Calculated properties

Hf on Si's site near the interface of monoclinic HfO2(001) on amorphous SiO2 (2.6 Å into the amorphous SiO2 from interface 2, at a site bonded to 4 O) was studied in HISS (remark: one site in one model; includes a wider rearrangement of the stack; involves a charge at which the stack's own anions bond to each other; its depth differs with its charge; the same calculation in HSE06 missed its lab check), where its transition level above valence band of monoclinic HfO2 (+2/0) equals 1.99 eV.